Q: What does HSE06 give for a (010) slab of Cd1 Ge1 N2 (≈14-Å-thick layer, indices in the ordered crystal's lattice basis)?
A: The calculated energy gap is 2.2 eV.

Q: What does MS-B86bl give for a sheet of Nb5Se2 (space group I4/mmm) (2 layers)?
A: The calculated energy gap is 0.0 eV.

Task: estimate the PBEsol+DMFT result for Ge2 La1 Ni1 (space group Cmcm, #63).
Answer: calculated energy gap 0.0 eV

Q: What does r2SCAN-L give for Al1 Cu1 Mg2 (space group P63/mmc, #194)?
A: The calculated energy gap is 0.0 eV.